First-principles data

With r²SCAN shifted to the HSE06 gap, we obtain for LiMnNpO6 (lithium manganese neptunium oxide) (P4_2nm, #102) a computed onset above band gap of 0.26 eV, an onset of direct absorption at 10 per μm of 3.20 eV, a direct absorption at 589 nm of 0.00 per μm and an efficiency of an ideal solar cell 0.5 μm thick by direct absorption of 8.5 %.